DFT results

We ran HSE06 on U₂AcTl₃Te₆ (space group C2/m, No. 12) and found that its calculated minimum vertical gap between the valence and conduction bands is 1.40 eV.